Simulation summary

Calculations on NiCO3 [R-3c] (+2% uniaxial strain along [11-20], other dimensions held) with DFT (r2SCAN) yield a mean NN distance of 1.447 angstrom, a shortest center-to-vertex distance in the O coordination polyhedron of 1.292 angstrom and a distance from oxygen to the furthest atom in its first coordination sphere of 1.293 angstrom. Calculations on tetragonal FePtNi₃ [I4mm] (+2% biaxial strain in the (001) plane, other dimensions held) with DFT (PBE) yield a mean NN distance of 2.561 angstrom, a shortest center-to-vertex distance in the Fe coordination polyhedron of 2.536 angstrom and a distance from iron to the furthest atom in its first coordination sphere of 2.671 angstrom. With DFT (PBE), we obtain for tetragonal BaCd₂PAs [P4mm] (on the lattice of BaCa2PAs) a mean NN distance of 2.921 angstrom and a ⟨d⟩ from the Cd site to its 4 NNs of 2.874 angstrom. Calculations on tetragonal Ba₃ZrTi₂O₉ [P4/mmm] (+3% shear strain between [110] and [001]) with DFT (r2SCAN) yield a mean NN distance of 2.164 angstrom, a shortest center-to-vertex distance in the Zr coordination polyhedron of 2.042 angstrom and a distance from zirconium to the furthest atom in its first coordination sphere of 2.153 angstrom. Calculations on tetragonal HfZrGe₂O₈ [I4̄] (+1.5% biaxial strain in the (001) plane, other dimensions held) with DFT (PBEsol) yield a mean NN distance of 1.856 angstrom, a shortest center-to-vertex distance in the Hf coordination polyhedron of 2.152 angstrom and a distance from hafnium to the furthest atom in its first coordination sphere of 2.261 angstrom. Calculations on tetragonal SmPtSi₃ [I4mm] (-1.5% biaxial strain in the (001) plane, other dimensions held) with DFT (PBE) yield a mean NN distance of 2.537 angstrom, a shortest center-to-vertex distance in the Sm coordination polyhedron of 3.116 angstrom and a distance from samarium to the furthest atom in its first coordination sphere of 3.409 angstrom. Calculations on rhombohedral MgCdSn₂O₆ [R3] (+1% biaxial strain in the (0001) plane, other dimensions held) with DFT (PBEsol) yield a mean NN distance of 2.085 angstrom, a shortest center-to-vertex distance in the Mg coordination polyhedron of 2.102 angstrom and a distance from magnesium to the furthest atom in its first coordination sphere of 2.220 angstrom. Calculations on trigonal LaYAl₂O₆ [P3̄m1] (on the lattice of LaScAl2O6) with DFT (PBE) yield a mean NN distance of 1.934 angstrom and a ⟨d⟩ from the Y site to its 6 NNs of 2.244 angstrom.